Simulation summary

| crystal | system | theory | remark | result |
|---|---|---|---|---|
| OH-terminated amorphous SiO2 (4.1 OH nm⁻²) | bis(ethylbenzene)molybdenum adsorbed on a full inhibitor layer of acetic acid (bound by AcOH + OH* → C2H3O2* + H2O; 3.4 per nm²), 1.45 nm² periodic slab, gas held at 10 Pa | transition-state theory on r²SCAN+rVV10 | not checked against measurements; one patch of a glass that a learned potential made; the slab has a lower form; with estimated vibrations | lg θeq for molecular adsorption at 250 °C, with no reactions considered -8.6 |
| pristine Ru(0001) | methoxo(methyl)bis(methylcyclopentadienyl)hafnium adsorbed on a full inhibitor layer of 3-hexyne (bound by hexyne → C6H9* + ½ H2; 3.2 per nm²), 1.57 nm² periodic slab, gas held at 10 Pa | transition-state theory on rev-vdW-DF2//r²SCAN+rVV10 | not checked against measurements; with estimated vibrations | lg θeq for molecular adsorption at 250 °C, with no reactions considered -9.6 |
| OH-terminated amorphous HfO2 (6.7 OH nm⁻²) | pyridine adsorbed, 1.19 nm² periodic slab, gas held at 10 Pa | transition-state theory on r²SCAN+rVV10 | not checked against measurements; one patch of a glass that a learned potential made | lg θeq for molecular adsorption at 250 °C, with no reactions considered -0.7 |
| clean TiN(100) | MoO2Cl2 adsorbed on a full inhibitor layer of bis(dimethylamino)dimethylsilane (bound by SiMe2(NMe2)2 → SiC4H12N* + C2H6N*; 1.1 per nm²), 1.78 nm² periodic slab, gas held at 10 Pa | transition-state theory on optB88-vdW//r²SCAN+rVV10 | not checked against measurements; with estimated vibrations | lg θeq for molecular adsorption at 400 °C, with no reactions considered 0.0 |
| amorphous Si3N4 surface with 4.3 NH2 nm⁻² and 4.3 NH nm⁻² | Mo(CO)6 adsorbed on a full inhibitor layer of benzenethiol (bound by PhSH + NH2* → C6H5S* + NH3; 3.4 per nm²), 1.16 nm² periodic slab, gas held at 10 Pa | transition-state theory on r²SCAN+rVV10 | not checked against measurements; one patch of a glass that a learned potential made; the slab has a lower form; with estimated vibrations | lg θeq for molecular adsorption at 250 °C, with no reactions considered -8.8 |
| amorphous Al2O3 with 7.2 OH per nm² | WF6 adsorbed, 1.11 nm² cell, gas at 10 Pa | transition-state theory on rev-vdW-DF2//r²SCAN+rVV10 | not checked against measurements; includes a surface proton's move; one patch of a glass that a learned potential made; the slab has a lower form | lg θeq for molecular adsorption at 250 °C, with no reactions considered -2.1 |
| pristine W(110) | tetrakis(dimethylamido)hafnium adsorbed on a full inhibitor layer of ethanol (bound by EtOH → C2H5O* + ½ H2; 6.7 per nm²), 1.48 nm² periodic slab, gas held at 10 Pa | transition-state theory on optB88-vdW//r²SCAN+rVV10 | not checked against measurements; with estimated vibrations | lg θeq for molecular adsorption at 250 °C, with no reactions considered -7.2 |
| OH-terminated amorphous TiO2 (4.1 OH nm⁻²) | MoO2Cl2 adsorbed on a full inhibitor layer of butylphosphonic acid (bound by BuPO3H2 + OH* → PC4H10O3* + H2O; 3.4 per nm²), 1.46 nm² periodic slab, gas held at 10 Pa | transition-state theory on ωB97M-V//r²SCAN+rVV10 | not checked against measurements; one patch of a glass that a learned potential made; with estimated vibrations | lg θeq for molecular adsorption at 400 °C, with no reactions considered -8.3 |